crystal & symmetry & system & method & remark & result & experiment \\
\hline
SbFeO3 & R3c, no. 161 & neutral Fe-site vacancy, supercell of 30 atoms & PBEsol & doubtful & total magnetic moment per cell 3.997 μ_B & - \\
Janus PtSSe & P3m1, no. 156 & nanosheet, layer number N = 1 & PBE+D3(BJ) & doubtful & ionization potential 5.60 eV & - \\
BiSbSeTe2 & R3m, no. 160 & nanosheet, layer count 3 & r2SCAN & - & m_e* 0.10 m_e & - \\
wurtzite InP & P6_3mc, no. 186 & (11-20) face, t_film = 6.3 Å & PBE & - & surface energy σ 0.57 J m-2 & InP (F-43m): surface energy 0.86 J/m² ((110) face, fracture surface energy) \\
Au5Sn & R32, no. 155 & neutral Au-site vacancy (next to 9 Au and 3 Sn), 24-atom host supercell, Au-rich regime & PBE & - & defect formation enthalpy ΔH_f 0.20 eV & - \\
stannite-type Cu2ZnGeS4 & - & neutral S-site vacancy, 32-site supercell, all Δμ = 0 relative to the elemental phases & PBEsol & - & defect formation enthalpy ΔH_f 2.15 eV & - \\
BaAl4 & I4/mmm, no. 139 & neutral Al-site vacancy (5-fold site), supercell of 45 atoms & PBE+D3(BJ) & - & DOS near E_F (about ±0.4 eV) 0.311 states/eV per atom & - \\
TiSn4S10 & C2/m, no. 12 & - & PBE+D3(BJ) & - & m_e* 1.42 m_e & - \\
AuCu3Sn4 & C2/m, no. 12 & (010) face, t_film = 10.7 Å & PBE & - & avg. NN distance r_NN 2.625 Å; distance between the top and bottom atomic planes of the slab 8.445 Å; shortest interatomic distance 2.553 Å & - \\
GaVC2 & P3m1, no. 156 & Hg replacing Ga (4-fold site), 1-in-8 replacement & PET-MAD-S 1.6 (machine-learned potential) & - & ΔE_sub 2.89 eV & - \\
ZnO & - & film, in (100) orientation,, approx. thickness 11 Å, Mg instead of the outermost Zn & PBEsol & - & ionization potential 5.25 eV & - \\
ZnCdIn4S8 & I-4m2, no. 119 & Hf replacing In, 1-in-8 replacement & WC & - & calculated width of the largest electronic gap close to E_F 1.195 eV; calculated energy gap between occupied and unoccupied states 0.000 eV & - \\
SnGeS2Se2 & Pm & - & LDA & doubtful: the gap is so narrow that the bands may be inverted & m_e* 0.43 m_e & - \\
CsRbCl2 & P4/mmm & Te substituting for Cl, 1 in 16 & PBEsol & doubtful & highest spin moment of any atom 0.421 μ_B & - \\
Na4H3F & Pm-3m, no. 221 & - & PW91 & - & harmonic average of the effective mass of holes over crystal directions 1.508 m_e; Hill shear modulus 21.52 GPa; modulus of elasticity (Hill average) 51.56 GPa; highest phonon frequency at q = 0 for the cell used in the calculation 839.4 cm⁻¹; mixing energy relative to NaF and NaH in the Fm-3m structure 5.335 meV atom⁻¹; Hill-averaged Poisson ratio 0.198 & - \\
GeSiO4 & P21/c & neutral Si-on-Ge antisite, 36-atom cell, from the pure elements & PBEsol & doubtful & defect formation enthalpy ΔH_f -2.80 eV & - \\